## amorphous HfO2 with 6.7 OH/nm², reaction O-H* + Hf(NMe2)4 → O-Hf(NMe2)3* + HNMe2 (Hf(NMe2)4 = tetrakis(dimethylamido)hafnium) at a full inhibitor layer of aniline (bound by aniline + OH* → C6H6N* + H2O; 4.2 per nm²), 1.19 nm² surface unit cell, gas-phase pressure of 10 Pa
transition-state theory on r2SCAN+rVV10 results
remark: not checked against measurements; a surface atom is drawn up, over an unknown barrier; an unconfirmed saddle; one patch of a glass that a learned potential made; with estimated vibrations
log10 of the prefactor of the reaction from the adsorbed state in s⁻¹ (250 °C): 9.9
log10 of the rate constant of the reaction from the adsorbed state in s⁻¹ (250 °C): -13.0

## bare Ru(0001), reaction [C4H9S]* + Ru(chd)(CO)3 → [C4H9S]Ru(chd)(CO)2* + CO (Ru(chd)(CO)3 = tricarbonyl(1,3-cyclohexadiene)ruthenium) at a full inhibitor layer of butanethiol (bound by BuSH → C4H9S* + ½ H2; 5.7 per nm²), 1.57 nm² cell, gas at 10 Pa
transition-state theory on r2SCAN+rVV10 results
remark: not checked against measurements; from a constrained structure, not a true saddle; with estimated vibrations
log10 of the prefactor of the reaction from the adsorbed state in s⁻¹ (250 °C): 10.2
log10 of the rate constant of the reaction from the adsorbed state in s⁻¹ (250 °C): -50.9

## methylated amorphous SiO2 (a model of SiOCH), with 2.8 Si-CH3 and 1.4 OH per nm², reaction [C4H12NSi]* + Ru(cymene)(chd) → [C4H12NSi]Ru(cymene)* + chd (Ru(cymene)(chd) = (1,3-cyclohexadiene)(p-cymene)ruthenium) at a full inhibitor layer of bis(dimethylamino)dimethylsilane (bound by SiMe2(NMe2)2 + H* → SiC4H12N* + C2H7N; 0.7 per nm²), 1.45 nm² cell, gas at 10 Pa
transition-state theory on r2SCAN+rVV10 results
remark: not checked against measurements; from a constrained structure, not a true saddle; one patch of a glass that a learned potential made; the products lie above the transition state; the slab may have a lower form; the top may be a constrained point on the way into the layer; with estimated vibrations
log10 of the prefactor of the reaction from the adsorbed state in s⁻¹ (250 °C): 11.9
log10 of the rate constant of the reaction from the adsorbed state in s⁻¹ (250 °C): -11.2

## clean Cu(111) surface, reaction Ru(EtCp)2 → Ru(EtCp)* + EtCp* (Ru(EtCp)2 = bis(ethylcyclopentadienyl)ruthenium) at a full inhibitor layer of acetic acid (bound by AcOH → C2H3O2* + ½ H2; 6.7 per nm²), less one molecule per cell,, 1.48 nm² surface unit cell, gas-phase pressure of 10 Pa
transition-state theory on r2SCAN+rVV10 results
remark: not checked against measurements; an unconfirmed saddle; the inhibitors move aside, over an unknown barrier; with estimated vibrations
log10 of the prefactor of the reaction from the adsorbed state in s⁻¹ (250 °C): 13.9
log10 of the rate constant of the reaction from the adsorbed state in s⁻¹ (250 °C): -18.0